Q: What does DFT (PBEsol) give for In3 N7 Sc3 Y1 in R3m?
A: The E_f is -1.07 eV per atom.

Q: What does r2SCAN+D3(BJ)-ATM give for VNbO4 in Pmma (remark: doubtful: it includes the strain energy of another functional's geometry)?
A: The E_f is -2.60 eV per atom.

Q: What does DFT (PBE) give for ordered Sn0.5Ge2.5N4 in Pm (remark: doubtful: it includes the strain energy of another functional's geometry)?
A: The E_f is 0.11 eV per atom.

Task: estimate the DFT (LDA) result for FeB-type ZrGe (remark: doubtful: it includes the strain energy of another functional's geometry).
Answer: E_f -0.92 eV per atom

Task: estimate the DFT (PBE) result for GeHf2N4 in P21/m (remark: doubtful: it includes the strain energy of another functional's geometry).
Answer: E_f -1.03 eV per atom

Task: estimate the PET-OMAD-S (machine-learned potential) result for Pb6 S3 Se1 Te2 in C2/m.
Answer: E_f -0.47 eV per atom

Task: estimate the DFT (LDA) result for ordered ZnTe0.75Se0.25 in P-43m.
Answer: E_f -0.44 eV per atom

Q: What does revTPSS give for As1 Ga2 N1 in P3m1?
A: The E_f is -0.07 eV per atom.

Task: estimate the DFT (LDA) result for ordered In2.5Al0.5N2P in Cm (remark: doubtful: it includes the strain energy of another functional's geometry).
Answer: E_f -0.22 eV per atom

Task: estimate the revTPSS result for γ-TiH in P4_2/mmc (remark: doubtful: it includes the strain energy of another functional's geometry).
Answer: E_f -0.40 eV per atom

Task: estimate the DFT (PBE) result for ordered Na0.5Li0.5TaO3 in P4/mmm (remark: doubtful: it includes the strain energy of another functional's geometry).
Answer: E_f -2.70 eV per atom

Task: estimate the DFT (PBEsol) result for As1 Ga6 Sb5 in Pm.
Answer: E_f -0.14 eV per atom

Q: What does DFT (PBEsol) give for Al1 B2 Fe2 in Cmmm?
A: The E_f is -0.46 eV per atom.

Q: What does PET-OMAD-S (machine-learned potential) give for Ga2NP in P3m1?
A: The E_f is -0.25 eV per atom.

Task: estimate the PET-OMat-S (machine-learned potential) result for Mo2 W5 in Fmmm.
Answer: E_f 0.00 eV per atom

Task: estimate the WC result for KLaHfZrO6 in F-43m (remark: doubtful: it includes the strain energy of another functional's geometry).
Answer: E_f -3.39 eV per atom

Task: estimate the DFT (PBE) result for ordered GeS1.5Se0.5 in Imm2 (remark: doubtful: it includes the strain energy of another functional's geometry).
Answer: E_f -0.15 eV per atom

Q: What does DFT (r2SCAN) give for K2 S6 W1 Zr1 in P4/mmm (remark: doubtful: it includes the strain energy of another functional's geometry)?
A: The E_f is -1.07 eV per atom.

Task: estimate the SevenNet-0 (machine-learned potential) result for Hg1 O3 Pb1 in Cmcm.
Answer: E_f -0.59 eV per atom

Q: What does PBEsol+D3 give for ordered Mg0.5Zn0.5O in P3m1?
A: The E_f is -2.25 eV per atom.

Task: estimate the DFT (PBEsol) result for InSc2BN4 in Cm.
Answer: E_f -0.86 eV per atom

Task: estimate the DFT (LDA) result for AlB3N4 in Pmm2.
Answer: E_f -1.15 eV per atom

Q: What does PBE+U give for LaVF6 in Cmme?
A: The E_f is -3.73 eV per atom.

Q: What does DFT (PBE) give for ordered LiTa0.5Nb0.5O3 in R3 (remark: doubtful: it includes the strain energy of another functional's geometry)?
A: The E_f is -2.64 eV per atom.

Q: What does DFT (PBE) give for MoReS2Se2 in P-6m2 (remark: doubtful: it includes the strain energy of another functional's geometry)?
A: The E_f is -0.45 eV per atom.

Q: What does PET-OMat-S+D3(BJ) (machine-learned potential) give for ordered Si1.5Ge1.5N4 in R3?
A: The E_f is -0.67 eV per atom.

Task: estimate the DFT (r2SCAN) result for Mn2 O8 Sr3 in R-3m.
Answer: E_f -2.56 eV per atom

Q: What does rev-vdW-DF2 give for Bi2 Cd2 Te5 in P-3m1?
A: The E_f is -0.19 eV per atom.

Q: What does DFT (PBE) give for Cl1 N1 Sr2 in R-3m?
A: The E_f is -1.42 eV per atom.

Task: estimate the DFT (LDA) result for Co6 Ge3 Si3 Zr1 in P-6m2.
Answer: E_f -0.51 eV per atom

Q: What does PET-MAD-S 1.6 (machine-learned potential) give for Au1 Li1 Te4 in P2/c?
A: The E_f is -0.31 eV per atom.

Q: What does SevenNet-l3i5+D3(BJ) (machine-learned potential) give for HfZrTi2O8 in C222?
A: The E_f is -3.24 eV per atom.